Simulation summary

Crystal, Space group, System, Theory, Remark, Result
α-Al2O3, R-3c, "vacancy of Al, charge +1, spin 1, about C1 symmetry, nucleus: Al with 6 O at 1.82 to 1.98 Å, 1.93 Å from the atom with the most spin", hybrid DFT (HSE06), the state is in doubt, quadrupole coupling constant C_Q(²⁷Al) 3.19 MHz; η_Q 0.88; spin density integrated over the atom's Voronoi cell -0.006 electrons; l = 0 projected spin population in the atom's PAW sphere -0.003 electrons; N_p↑ − N_p↓ in the atom's PAW sphere -0.004 electrons; N_d↑ − N_d↓ in the atom's PAW sphere -0.001 electrons
aluminum nitride, -, "substitutional C on the N site, charge 0, spin 1/2, about Cs symmetry, nucleus: Al with 3 N at 1.89 Å and 1 C at 1.93 Å, 1.93 Å from the atom with the most spin", r²SCAN on HSE06 geometries, -, quadrupole coupling constant C_Q(²⁷Al) -5.12 MHz; spin density integrated over the atom's Voronoi cell 0.001 electrons